Computed values

Lu<sub>3</sub>Cu<sub>2</sub>FeO<sub>7</sub> (lutetium copper iron oxide) [#156] by r²SCAN+U → volume per atom 13.6 Å^3/atom
MnAlB (manganese aluminum boride) [#63] by r2SCAN → heat of formation -0.30 eV per atom
Sr<sub>2</sub>ZnCoO<sub>4</sub> (strontium zinc cobalt oxide) [#36] by r²SCAN+U → mass per unit volume 5.15 g/cc, energy above the convex hull of competing phases 98 meV atom⁻¹
CaAl<sub>2</sub>F<sub>8</sub> (calcium aluminum fluoride) [#12] by r2SCAN → heat of formation -3.94 eV per atom
fluorite-type NiSi<sub>2</sub> by r2SCAN → heat of formation -0.35 eV per atom [expt.: formation enthalpy -94.2 kJ/mol (298 K)]
NaFe3O5 [F23] by r²SCAN+U → total magnetic moment per atom 0.00 Bohr magnetons per atom
CrNb<sub>6</sub>O<sub>4</sub> (chromium niobium oxide) [#107], u: 5.7, double counting: following, bands: pbesol, kelvin: 600 by PBEsol+DMFT at 600 K with U = 5.7 eV, paramagnetic → DMFT spectral gap in the paramagnetic state 0.0 eV, DMFT mass enhancement 1/Z 1.32, Sommerfeld constant per formula unit calculated within DMFT 15.5 mJ/(mol K²), largest long-lived local moment of the paramagnet along a single axis from dynamical mean-field theory 0.59 μB, maximum DMFT instantaneous local moment √⟨m_z²⟩ 2.16 μB
Co<sub>3</sub>AsP [#25] by r²SCAN+rVV10 → mass per unit volume 7.84 g/cc, energy above the convex hull of competing phases 148 meV atom⁻¹, cohesive energy E<sub>c</sub> 4.54 eV per atom, density of states at the Fermi energy 0.56 per eV per atom
Mg3NTe2 [P4/nmm] by r²SCAN+rVV10 → volume per atom 21.6 Å^3/atom
AgSiTe<sub>2</sub> [#14], spin-unpolarized by r²SCAN+rVV10 → heat of formation -0.08 eV per atom
V<sub>3</sub>BO [#63] by r2SCAN (remark: the magnetic order is undecided) → largest atomic magnetic moment 1.26 μB, saturation magnetisation μ_0M_s 0.00 T, Fermi-level spin polarization magnitude 0.00 %
V7WO16 [Cm] by r²SCAN+U fit to orders → width of the magnon spectrum from mapping the energies of magnetic orders onto a spin model 176 meV, Weiss temperature θ from a fit to spin-configuration energies 210 K, mean-field estimate of the Curie point from J<sub>ij</sub> fitted to spin-configuration energies 234 K, spin-wave stiffness constant from a fit to the energies of magnetic configurations 123 meV Å²
intermetallic La<sub>5</sub>Ni<sub>2</sub> [#15] by r2SCAN → total magnetic moment per atom 0.00 Bohr magnetons per atom
HgSe<sub>2</sub> (mercury selenide) [#205], (210) facet by r²SCAN+rVV10 → surface energy 0.29 J/m²
ScFeAl [Imma] by PBEsol → largest atomic magnetic moment 1.56 μB, saturation magnetisation μ_0M_s 0.32 T, Fermi-level spin polarization magnitude 25 %, E(lowest non-FM order) − E(FM) 22 meV per magnetic atom
GeIrO<sub>4</sub> [#109] by r2SCAN → heat of formation -1.35 eV per atom